Simulation summary

HISS predicts that orthorhombic CoSnPb [Ima2, no. 46] has a cell volume per atom of 18.6 Å^3/atom.
r²SCANh+SOC predicts that BaSrSe2O6 [R-3] has a computed direct gap E_g,dir of 5.825 eV.